{"compound": "a-ZrO2 covered by Ca3Au", "method": "r²SCAN", "remark": "a learned potential made the glass", "electrode work function (WF) after interface cleavage [eV]": 2.87}
{"compound": "NiB(010)/ZnSb2O6(100) contact", "method": "r2SCAN+rVV10 with HSE06 band edges", "remark": "this method failed a lab check: a barrier's change between two metals on one substrate", "ΦBn [eV]": -0.211, "ΦBp [eV]": 3.02}
{"compound": "Bi2Al4O9(100)/CdTe(110)", "method": "r2SCAN+rVV10", "work per unit area to separate the interface into two free surfaces [J m⁻²]": 0.144, "d_min (film–substrate) [angstrom]": 3.43, "interface dipole potential step ΔV [eV]": -0.0235}
{"compound": "PbI2(0001) [4H polytype]/La2O2S(0001)", "method": "r2SCAN+rVV10", "work per unit area to separate the interface into two free surfaces [J m⁻²]": 0.240, "d_min (film–substrate) [angstrom]": 3.33, "interface dipole potential step ΔV [eV]": 0.0617}
{"compound": "KMgF3(100)/NdOBr(001) heterointerface", "method": "r2SCAN+rVV10 with HSE06 band edges", "remark": "4f levels left out", "valence band step from NdOBr to KMgF3 [eV]": -0.911, "conduction band step from NdOBr to KMgF3 [eV]": 3.39}
{"compound": "Ta2AlC(0001)/AlGaN2(010) [wurtzite (10-10)], lattice match 4", "method": "r2SCAN+rVV10", "d_min (film–substrate) [angstrom]": 2.18, "interface dipole potential step ΔV [eV]": 1.13}
{"compound": "Fm-3m LiCl(100) on Cmc21 Rb2Se3(010)", "method": "r2SCAN+rVV10", "work per unit area to separate the interface into two free surfaces [J m⁻²]": 0.315, "d_min (film–substrate) [angstrom]": 2.62, "interface dipole potential step ΔV [eV]": 0.896}
{"compound": "Fm-3m Ir(110) on R3m NiS(02-21)", "method": "r2SCAN+rVV10", "work per unit area to separate the interface into two free surfaces [J m⁻²]": 3.23, "d_min (film–substrate) [angstrom]": 2.24, "contact potential difference (CPD) [eV]": -0.404}
{"compound": "Mg(0001)–ML SnS2 interface", "method": "r2SCAN+rVV10", "remark": "the sheet didn't stay whole", "Wad (unrelaxed) [J m⁻²]": 9.09, "interfacial separation d_int [angstrom]": 0.535, "WF of the contact [eV]": 3.87, "vacuum-level shift ΔE_vac upon sheet adsorption [eV]": 0.587}
{"compound": "HgIn(01-12)/AlN(11-20)", "method": "r2SCAN+rVV10", "remark": "this method failed a lab check: work of separation", "work per unit area to separate the interface into two free surfaces [J m⁻²]": 0.945}
{"compound": "Au3Hf on amorphous ZrO2", "method": "r²SCAN", "remark": "a learned potential made the glass; this method failed a lab check: effective work function on HfO₂", "effective gate work function φm,eff [eV]": 4.08}
{"compound": "TiNi5Al2", "space_group": "Cmmm", "method": "r²SCAN", "total magnetic moment per atom [Bohr magnetons per atom]": 0.00}
{"compound": "Pbam Bi2Al4O9(001) on P4mm BaTiO3(100), fit 4", "method": "r2SCAN+rVV10", "work per unit area to separate the interface into two free surfaces [J m⁻²]": 0.974, "d_min (film–substrate) [angstrom]": 1.99, "interface dipole potential step ΔV [eV]": -0.840}
{"compound": "Ge/Ge0.6875Si0.3125 heterostructure, (001) orientation, at the in-plane lattice constant of Ge", "method": "HSE06 with spin–orbit coupling", "conduction band step from Ge to Ge0.6875Si0.3125 [eV]": -0.151, "valence band step from Ge0.6875Si0.3125 to Ge [eV]": 0.189, "calculated bandgap of Ge [eV]": 0.716, "calculated bandgap of Ge0.6875Si0.3125 [eV]": 0.753}
{"compound": "ZrNBr/HgI2 vdW heterojunction", "method": "HSE06 with r2SCAN's spin-orbit shift", "calculated bandgap of HgI2 [eV]": 2.56, "calculated bandgap of ZrNBr [eV]": 2.58}
{"compound": "Pt3Sn(111) on WO3(−101) (monoclinic tungsten trioxide structure)", "method": "r2SCAN+rVV10", "equilibrium interface separation deq [angstrom]": 2.17}